Simulation summary

| crystal | space group | functional | remark | magnetic moment [μB per atom] |
|---|---|---|---|---|
| Ta$_{2}$Se | P6$_{3}$/mmc | r2SCAN+rVV10 | - | 0.00 |
| Al$_{3}$Ba$_{2}$Ge | Pmm2 | r2SCAN meta-GGA | - | 0.00 |
| SnK$_{2}$As$_{2}$S$_{6}$ | P-3 | r2SCAN+rVV10 | - | 0.00 |
| Cu$_{2}$S$_{3}$ | Fdd2 | r2SCAN+rVV10 | - | 0.00 |
| CuV$_{2}$P$_{3}$O$_{12}$ | C2 | r2SCAN+U | - | 0.11 |
| SnHgAg$_{2}$TeSe$_{3}$ | P1 | optB86b-vdW | - | 0.00 |
| Nb$_{5}$Sr$_{2}$O$_{9}$ | P4/mmm | DFT (PBEsol) | - | 0.00 |
| ZnCu$_{2}$GeTe$_{2}$Se$_{2}$ | C2 | r2SCAN+rVV10 | - | 0.00 |
| tritin tetroxide (Sn$_{3}$O$_{4}$) | P2$_{1}$/c | r2SCAN+rVV10 | - | 0.00 |
| rubidium difluorophosphate (RbPO$_{2}$F$_{2}$) | Pnma | r2SCAN meta-GGA | - | 0.00 |
| ScBiO$_{4}$ | P2/c | HSEsol | - | 0.00 |
| Mg3HgTe4 | P-43m | HSEsol | - | 0.00 |
| Ge2Te3 | R-3m | optB86b-vdW | - | 0.00 |
| TiMo4 | I4/m | r2SCAN meta-GGA | - | 0.00 |
| Re$_{2}$MoHf | Fm-3m | r2SCAN meta-GGA | - | 0.00 |
| Ga$_{3}$MnMg$_{2}$ | Cmcm | r2SCAN meta-GGA | - | 0.00 |
| BiSn$_{2}$Ba$_{2}$ | P4/mbm | r2SCAN+rVV10 | - | 0.00 |
| NiSmSi$_{3}$ | Cmmm | r2SCAN meta-GGA | 4f moments left out | 0.00 |
| Co$_{5}$Fe$_{2}$Si | Pbam | r2SCAN meta-GGA | - | 1.65 |
| Sn$_{2}$ZnAs$_{2}$ | R-3m | r2SCAN+rVV10 | - | 0.00 |
| Al$_{4}$RhCeSi$_{2}$ | P4/mmm | r2SCAN meta-GGA | the magnetic order is undecided | 0.12 |
| Ni5Pd4 | I4/mmm | r2SCAN meta-GGA | - | 0.61 |
| Ta$_{2}$Ra$_{2}$O$_{7}$ | Cmcm | r2SCANh | - | 0.00 |
| La$_{2}$PbS$_{4}$ | I-42d | r2SCAN+rVV10 | - | 0.00 |
| CdLu$_{2}$O$_{4}$ | Pnma | r2SCAN meta-GGA | - | 0.00 |
| CuGeAsS | Pmn2$_{1}$ | r2SCAN meta-GGA | - | 0.00 |
| SnRb$_{2}$O$_{2}$ | P2$_{1}$2$_{1}$2$_{1}$ | r2SCAN+rVV10 | - | 0.00 |
| N$_{2}$Se$_{2}$S$_{2}$CF$_{3}$O$_{3}$ | P2$_{1}$/c | HSE06+D3 | - | 0.00 |
| α-BiSeO$_{3}$Cl | - | r2SCAN+rVV10 | - | 0.00 |
| AgMg2InS4 | Cm | r2SCAN+rVV10 | - | 0.00 |
| Ti$_{9}$GeO$_{20}$ | C2/m | r2SCAN meta-GGA | - | 0.00 |
| barium manganese arsenide (BaMn$_{2}$As$_{2}$) | I4/mmm | r2SCAN meta-GGA | - | 0.00 |